| formula | symmetry | system | method | computed band gap E_g [eV] | observed |
|---|---|---|---|---|---|
| Rb2Mg2AsBi | P4mm, #99 | - | PBEsol+D3(BJ) | 0.45 | - |
| Hf2TiZrN4 (hafnium titanium zirconium nitride) | P2/m, #10 | - | HSE03 | 0.00 | - |
| LiTaRuGe (lithium tantalum ruthenium germanide) | F-43m, #216 | at the lattice parameters of LiTaRuSn | WC | 0.71 | - |
| chalcopyrite magnesium silicon nitride | - | - | HISS | 5.46 | MgSiN2 (Pna21): band gap = 5.6 eV (X-ray emission and absorption) |
| Zn2SSe | Pmn21 | - | r2SCANh | 2.78 | - |
| BaLa2Ga3 | P4/mmm | on the lattice of CaLa2Ga3 | DFT-HSE06 | 0.00 | - |
| MgGa2SnN4 (magnesium gallium tin nitride) | I-42m, #121 | - | GW (G0W0 from r2SCAN) | 2.51 | - |
| Hf2Sn intermetallic | Fmmm, #69 | - | DFT-HSE06 | 0.00 | - |